DFT results

compound, symmetry, method, remark, energy relative to the I-4 ordering [meV/atom]
zinc indium selenide, "Aem2, #39", DFT (PBEsol), -, 9.229
ZnGa2S4, Aem2, PBE0, doubtful: it includes the strain energy of another functional's geometry, 16.21